First-principles data

ZnGaInO4 (space group #10), defect pair of a Li substitutional on Zn and an In vacancy defect, ordered cation arrangement, at the In site with 6 O nearest neighbours, mean distance 2.19 Å, net magnetization 2 μB in charge state -2 and 1 μB in charge state -3 / HISS (remark: one charge is never the lowest (negative U); the pair isn't bound at some charges; this method missed its lab check) / (2-/3-) defect level above the top of the valence band: 2.03 eV / (2-/3-) defect level below the bottom of the conduction band: 2.01 eV
clean Si(001)-2×1 with rebonded SB steps, reaction SiHCl3(g) → SiCl3* + H* (dissociative adsorption) at two neighbouring rebonded atoms at a step's foot (bare Si and bare Si), 4.73 nm² cell / RPBE//r2SCAN+rVV10 (remark: not checked against measurements; a structure isn't fully relaxed; its electronic state is in doubt; the steps were kept buckled, though a level form with spins is lower in some methods) / reaction energy relative to the separated reactants: -1.67 eV
dissociation of adsorbed CHNH into CNH* and H* on Si-terminated Mo5Si3(110) / optB88-vdW//rev-vdW-DF2 (remark: not checked against measurements) / ΔE_rxn (species adsorbed separately): 0.37 eV
single Zn atom on freestanding pristine hexagonal bilayer SiO2 / rev-vdW-DF2 on r2SCAN+rVV10 geometries (remark: not checked against measurements) / penetration barrier through the sheet from the landing site: 1.14 eV
alpha-Al2O3 (space group #167), defect pair of a Si substitutional on Al and interstitial H, charge 0, C1 symmetry, local vibrational mode: the highest of 3, mainly a stretch of Si-H / PBEsol at r2SCAN's lattice (remark: the structure may be metastable in r2SCAN) / vibrational frequency in the harmonic approximation: 2542 1/cm
bare ruthenium(0001), tricarbonyl(trimethylenemethane)ruthenium adsorbed on a full inhibitor layer of 3-hexyne (bound by hexyne → C6H9* + ½ H2; 3.2 per nm²), less one molecule per cell,, 1.57 nm² of surface per supercell / transition-state theory on optB88-vdW//r2SCAN+rVV10 (remark: not checked against measurements; with estimated vibrations) / base-10 logarithm of the rate constant for desorption of the intact molecule in s⁻¹ at 150 °C: 11.6 / base-10 logarithm of the rate constant for desorption of the intact molecule in s⁻¹ at 250 °C: 12.8
wurtzite GaN, interstitial Li, lowest-energy state along the hop path / PBEsol (remark: not checked against measurements) / lowest of the three principal elastic dipole components, charge +1, Fermi level pinned to the VBM (positive = lattice dilation): 4.0 eV / elastic dipole P_mid (intermediate eigenvalue, positive for outward expansion of the crystal), charge +1, E_F = VBM: 7.5 eV / largest principal value of the elastic dipole tensor in charge state +1 with the Fermi level at the VBM (positive for lattice expansion): 7.5 eV
the reaction Al(N(CH3)2)3F* → Al(N(CH3)2)2F* + N(CH3)2* on Al-terminated γ-TiAl(110) / rev-vdW-DF2 / Al-N separation at the saddle point for the dissociating bond: 2.83 Å / TS imaginary mode frequency with a frozen slab (absolute value): 93 1/cm / Bader charge on the adsorbate in the transition state (net): -1.57 e / ZPE correction to E_a,fwd: -0.07 eV
B19 PtMo, (101) surface orientation, in-plane transport direction orthogonal to [010], no grain boundaries, purely diffuse surface scattering / r2SCAN + a Boltzmann size-effect model (remark: not checked against measurements; its bulk resistivity comes from a calculation that missed its lab check) / square-wire resistivity at 295 K and 5 nm linewidth: 56.5 μΩ cm / square-wire resistivity at 295 K and 10 nm linewidth: 40.8 μΩ cm / square-wire resistivity at 295 K and 20 nm linewidth: 32.7 μΩ cm
TiBr4 on the bare CoSi2(111) surface, terminated by a complete Si-Co-Si trilayer, intact molecule, surface coverage 0.91 nm^-2 / r2SCAN+rVV10 (remark: not checked against measurements; partly dissociated, with a bond stretched by over 18%; at best metastable, as a reacted form is lower in r2SCAN+rVV10) / E_ads (negative for stable adsorption): -1.45 eV
lone rhodium adatom at an A step on Rh(111) whose edge has tin in every second site / transition-state theory on PBEsol (remark: the same calculation in r2SCAN+rVV10 missed its lab check on barriers; the added element's arrangement is assumed; the prefactor is assumed, and may be tenfold off) / step-edge exchange rate per path for adatom descent at 25 °C: 2.9e+09 s⁻¹ / step-edge exchange rate per path for adatom descent at 100 °C: 1e+10 s⁻¹ / step-edge exchange rate per path for adatom descent at 250 °C: 4.6e+10 s⁻¹
cassiterite (SnO2), defect pair of an In substitutional on Sn and an O vacancy defect, charge +1, atom: Sn with 5 O at 1.95 to 2.04 Å, 2.3 Å from the defect / HSE06 ΔSCF on r2SCAN geometries (remark: such values missed their lab check, which had only other elements) / E_B(Sn 3d) − E_B(Sn 3d, perfect crystal): 0.87 eV
Si–Ge bond oxidation in SiH(GeH3)2-GeH3 (SiGe model cluster) by aqueous HO2⁻, microsolvated by 3 additional H2O, c(etchant) = 1 mol/L, oxidation in multiple steps / ωB97M-V/SMD//B3LYP-D4 (remark: this method missed its lab check; ωB97M-V's barriers for Ge and SiGe are far above those from measured etch rates) / gas-phase electronic energy term in the Gibbs free energy barrier ΔG‡ at 25 °C: -71.4 kJ mol⁻¹ / continuum solvation correction ΔΔG_solv to the free-energy barrier at 25 °C: 83.4 kJ mol⁻¹ / ΔZPE term of the free-energy barrier ΔG‡ at 25 °C: 1.1 kJ mol⁻¹ / finite-temperature enthalpy correction to the Gibbs free energy barrier (without ZPVE) at 25 °C: 2.9 kJ mol⁻¹ / contribution of the entropy of activation to ΔG‡ at 25 °C (−TΔS‡): 47.2 kJ mol⁻¹
polar Pca2₁ phase of Hf0.5Zr0.5O2 with 6.25 cat.% Y and compensating vacancies on 1.56% of O sites, uniform cation-plane-crossing switching path through Pbcm (oxygen crosses), (111) film, ε_biax = 0%, one quasirandom Hf15Zr15Y2O63 cell / LDA (remark: not checked against measurements) / barrier height for polarization switching: 149.5 meV per formula unit / energy of the polarization-reversed state with respect to the starting state, for a fixed dopant arrangement: 3.1 meV per formula unit / P_s along c (ΔP/2): 66.4 μC cm⁻²
the gas-phase reaction WEtF5 → WF5 + Et / a collision-limit estimate on ωB97M-V//PBE0-D3(BJ) (remark: not checked against measurements) / log10 of the upper limit to the high-pressure-limit rate constant (s⁻¹) at 200 °C: 0.3 / log10 of the upper limit to the high-pressure-limit rate constant (s⁻¹) at 300 °C: 3.8 / log10 of the upper limit to the high-pressure-limit rate constant (s⁻¹) at 400 °C: 6.2
amorphous In-Zn oxide (In:Zn = 1:2), In atom (with a share of the trapped electrons; neighbours O at 2.22, 2.22, 2.35 and 2.43 Å; nearest metal Zn at 2.69 Å; 1.93 Å from the defect) at an O vacancy holding one H (charge -1; as H on metal; the missing O was bonded to 1 In and 3 Zn; nearest metals In at 1.9 Å, Zn at 1.9 Å, Zn at 2.3 Å, Zn at 2.4 Å and Zn at 3.6 Å) / r2SCAN (remark: such values missed their lab check, which had only other elements; a learned potential made the glass; it may ionize in a larger cell; metals trap two of the electrons, and in HSE06 such forms are almost never as stable as charge +1) / C_Q (e²qQ/h) of ¹¹⁵In: -276 MHz / asymmetry parameter of the nuclear quadrupole interaction: 0.82
gas-phase DEA reaction C2F3Cl + e⁻ → CFClCF + F⁻, parent molecule: chlorotrifluoroethylene / PBE0-D3(BJ)//ωB97X-D3(BJ) (remark: not checked against measurements) / thermodynamic threshold energy at 0 K: 2.12 eV
monoclinic HfO2 (space group P21/c), Pb on Hf's site, in its lowest form at each charge / r2SCAN (remark: not checked against measurements) / lowest principal elastic dipole moment at charge 0 (positive sign: defect expands the lattice): 4.4 eV / intermediate eigenvalue of the elastic dipole tensor in charge state 0 (positive for lattice expansion): 7.1 eV / maximum eigenvalue of the elastic dipole tensor P_ij for q = 0 (positive = expansive): 7.7 eV
the aqueous equilibrium [Mn(H2O)6]²⁺ + C2H4NO2⁻ ⇌ [Mn(C2H4NO2)(H2O)4]⁺ + 2 H2O, ligand, in any protonation state: glycinate / PBE0-D3(BJ)/SMD//B3LYP-D4 with no outer waters (remark: the same calculation in ωB97M-V/SMD missed its lab check; the method's mean absolute error on like measurements is 8.8 log units) / log₁₀ K_bind (25 °C): 11.2
dissociation of adsorbed SiFI into SiI* and F* on Si-terminated t-WSi2(112) (tetragonal) / harmonic transition-state theory on optB88-vdW//rev-vdW-DF2 (remark: the same calculation in rev-vdW-DF2 missed its lab check on barriers) / base-10 logarithm of the forward reaction rate constant in s⁻¹ at 200 °C: 4.9 / base-10 logarithm of the forward reaction rate constant in s⁻¹ at 300 °C: 6.3 / base-10 logarithm of the forward reaction rate constant in s⁻¹ at 400 °C: 7.3 / log10 of the reverse rate constant in s⁻¹ at 300 °C, per site at unit coverages: 3.7
Sr in place of Hf paired with a vacancy of O at the 180° domain wall on (010) in polar orthorhombic (Pca21) Hf0.5Zr0.5O2, with the tetragonal pattern reversed and the polar layers in register, which is locally Pbca, cations ordered in planes that alternate along c, charge 0, defect at (0, 0, 0) and (0.25, -0.25, 0.25) of the non-polar parent's cell, 3-fold O site, one defect per 53 Å² of wall, wall moving with oxygen crossing the cation plane / r2SCAN+rVV10 (remark: not checked against measurements) / activation energy of the single wall step that crosses the defect, taken in the easier direction: 0.793 eV / energy barrier for the domain wall to step through the defect in the harder direction: 0.993 eV / maximum cumulative energy rise as the domain wall passes the defect, easier direction: 0.872 eV / overall barrier to wall passage through the defect, higher-barrier direction: 0.993 eV / intrinsic domain-wall motion barrier (no defect) for the same wall area: 0.743 eV
clean (111) surface of aluminum, surface Al atom (bonded to 6 Al, and to Mo of the adsorbate; 0.4 Å above the adsorbate-free surface's top heavy atom) beside reacted MoO2Cl2 (split into ClMo (on Al), 2 × O (on Al) and Cl (on Al)), at a coverage of 0.91/nm² / RPBE ΔSCF on r2SCAN+rVV10 geometries (remark: its lab check passed, but had no case like this; other products may be lower) / BE(Al 2p3/2) relative to the Fermi edge with single-line experimental calibration: 72.73 eV / Al 2p3/2 core-level shift with respect to the substrate line: 0.09 eV
gaseous ZrCl3(NHtBu) / PBE0-D3(BJ) / magnitude of the dipole moment: 3.71 D / E(HOMO): -7.69 eV / calculated H-L gap: 5.65 eV / ZPVE: 370.7 kJ mol⁻¹ / standard molar entropy at 298 K: 488 J/(mol K) / harmonic ν̃ of the most intense IR band: 1243 1/cm
bare Si(100), with buckled dimers (p(2×2)) versus methylated amorphous SiO2 (a model of SiOCH), with 2.8 Si-CH3 and 1.4 OH per nm², initial uptake of PCl3 with no inhibitor, precursor at 10 Pa / transition-state theory on rev-vdW-DF2//r2SCAN+rVV10 (no better than guessing on published processes) (remark: this method missed its lab check on sticking probabilities; first steps on ideal surfaces, not a film's selectivity; one patch of a glass that a learned potential made; the slab may have a lower form; this approach missed its lab check on selectivity; uptake on bare Si may be too high) / log10 of the ratio of the uptake rate on bare Si to that on SiOCH at 400 °C: 11.5 / log10 of the ratio of the uptake rate on bare Si to that on SiOCH at 500 °C: 10.5 / log10 of the ratio of the uptake rate on bare Si to that on SiOCH at 600 °C: 9.5